Computed values

compound & symmetry & case & theory & remark & result & expt. \\
\hline
A-type lanthanum oxide & - & Cd-on-La substitution, 1 out of 18 & DFT (PBEsol) & - & net spin magnetisation per cell 1 μ_B; largest atomic spin magnetic moment 0.134 μ_B & - \\
rhombohedral ordered W$_{0.5}$Mo$_{0.5}$Se$_2$ & R3m, #160 & neutral Mo on the Se site (site 4 of 4), pure-element reservoirs, 24-atom supercell & DFT-LDA & doubtful: it includes the strain energy of another functional's geometry & defect formation enthalpy ΔH$_f$ 5.46 eV & - \\
tetragonal CuO$_6$RuSr$_2$ & I4/m, #87 & - & DFT (PBEsol) & - & volume 11.9 Å³ per atom & - \\
Al2WO6 & P-31m & neutral Al vacancy, 27-atom cell & DFT-LDA & - & calculated max. energy gap near E$_F$ 2.203 eV; calculated HOMO-LUMO energy gap ΔE$_{HL}$ 0.000 eV & - \\
orthorhombic GeSe$_2$ (germanium diselenide) & Fdd2, #43 & - & DFT (PBEsol) & - & lattice parameter a 12.41 Å; lattice parameter b 23.57 Å; cell length c 7.100 Å; density ρ 4.425 g/cm³; mean nearest-neighbour distance 2.374 Å; average distance between Ge and its 4 nearest neighbours 2.379 Å & GeSe2 (amorphous): density = 4.22 g/cm³ \\
rhombohedral BaCu$_2$Ni & R$\bar{3}$m, #166 & (11$\bar{2}$0) slab, 6.2 Å thick layer & BLYP & - & electronic DOS in a window of about ±0.2 eV centered on the Fermi energy 0.733 states/eV per atom & - \\
LuBiO3 & Pnma & (100) surface, 12.2 Å film & WC & doubtful: it includes the strain energy of another functional's geometry & surface energy 1.03 J/m² & - \\
trigonal N$_3$Ti$_2$Zr & P$\bar{3}$m1, #164 & neutral interstitial H atom, pure-element reservoirs, 48-atom supercell & DFT (r2SCAN) & - & defect formation enthalpy ΔH$_f$ 1.81 eV & - \\
B2 CoAl & Pm-3m & Hf substituting for Al, 3.7% Hf & DFT (r2SCAN) & - & electronic DOS in a window of about ±0.4 eV centered on the Fermi energy 0.488 states/eV per atom & - \\
orthorhombic CGeTi$_3$ & Cmcm, #63 & - & r²SCAN+SOC & - & E$_f$ -0.89 eV/atom & - \\
Pt2AgZn2 & P4/mbm & (100) surface, 7.3 Å film & r²SCAN+SOC & - & electronic DOS in a window of about ±0.2 eV centered on the Fermi energy 0.293 states/eV per atom & - \\
hexagonal AlC$_2$Mn$_4$Sn & P$\bar{6}$m2, #187 & - & mTASK & not the ground state & electronic DOS in a window of about ±0.4 eV centered on the Fermi energy 0.395 states/eV per atom; DOS spin polarization near E$_F$ 9.67 %; largest atomic spin magnetic moment 3.437 μ_B & - \\